[LAK on r2SCAN geometries] amorphous In-Ga oxide (In:Ga = 1:2), H atom (neighbours Ga at 1.66 Å (which has 4 O), In at 2.10 Å (6 O); nearest O at 2.53 and 2.60 Å) at an O vacancy holding one H (charge 0; as H on metal; the missing O was bonded to 2 In and 2 Ga; nearest metals Ga at 1.7 Å, Ga at 2.3 Å, In at 2.4 Å, In at 2.6 Å and Ga at 3.6 Å) (remark: not checked against measurements; a learned potential made the glass; it may ionize in a larger cell; this form is never the stable one in HSE06): isotropic ¹H hyperfine coupling = 8.5 MHz, principal ¹H hyperfine value (smallest in size) = 7.7 MHz, principal ¹H hyperfine value (middle in size) = 7.8 MHz, principal ¹H hyperfine value (largest in size) = 9.9 MHz
[DFT-r2SCAN] a-InGaZnO (In:Ga:Zn = 5:1:6), H that isn't a hydroxyl's at an O vacancy holding one H (charge 0; with one electron trapped on metals) (remark: not checked against measurements; a learned potential made the glass; such forms are almost never the stable ones; most sites may ionize in a larger cell; some sites aren't minima in HSE06; some sites have a separate and much higher structure than the next lower charge's): isotropic ¹H hyperfine coupling (mean over 14 sites) = 82 MHz, isotropic ¹H hyperfine coupling (lowest of 14 sites) = 11 MHz, isotropic ¹H hyperfine coupling (highest of 14 sites) = 324 MHz, scatter (1σ) of the isotropic ¹H hyperfine coupling (over 14 sites) = 79 MHz, isotropic ¹H hyperfine coupling (mean over the 3 sites where it's bonded to 1 In and 1 Zn) = 66 MHz, isotropic ¹H hyperfine coupling (mean over the 3 sites where it's bonded to 2 Zn) = 65 MHz
[HSE06 on r2SCAN geometries] amorphous In-Ga-Zn oxide (In:Ga:Zn = 3:1:1), H that isn't a hydroxyl's at an O vacancy holding one H (charge 0; with one electron trapped on metals) (remark: not checked against measurements; a learned potential made the glass; such forms are almost never the stable ones; most sites may ionize in a larger cell; some sites aren't minima in HSE06; some sites have a separate and much higher structure than the next lower charge's): isotropic ¹H hyperfine coupling (mean over 12 sites) = 80 MHz, isotropic ¹H hyperfine coupling (lowest of 12 sites) = 20 MHz, isotropic ¹H hyperfine coupling (highest of 12 sites) = 239 MHz, scatter (1σ) of the isotropic ¹H hyperfine coupling (over 12 sites) = 57 MHz, isotropic ¹H hyperfine coupling (mean over the 4 sites where it's bonded to 2 In) = 72 MHz, isotropic ¹H hyperfine coupling (mean over the 5 sites where it's bonded to 1 In and 1 Zn) = 101 MHz
[DFT-r2SCAN] a-InGaZnO (In:Ga:Zn = 2:3:1), H atom (neighbours Ga at 1.82 Å (which has 4 O), In at 1.87 Å (5 O); nearest O at 2.50 and 2.65 Å) at an O vacancy holding one H (charge 0; as H on metal; the missing O was bonded to 1 In and 2 Ga; nearest metals Ga at 1.7 Å, In at 2.2 Å, Ga at 2.4 Å, Ga at 3.4 Å and Ga at 3.8 Å) (remark: not checked against measurements; a learned potential made the glass; this form is never the stable one in HSE06): isotropic ¹H hyperfine coupling = 19.8 MHz, principal ¹H hyperfine value (smallest in size) = 18.7 MHz, principal ¹H hyperfine value (middle in size) = 19.1 MHz, principal ¹H hyperfine value (largest in size) = 21.6 MHz